With DFT-r2SCAN, we obtain for Ti₄Al₂CO [Pmma] (temperature: 300, grain: 20) a share of the heat-carrying phonons' scattering that is by four-phonon collisions at 300 K by the Boltzmann equation in r2SCAN of 7.7 % and a free path beyond which half of the heat is carried at 300 K by the Boltzmann equation in r2SCAN of 46.1 nm.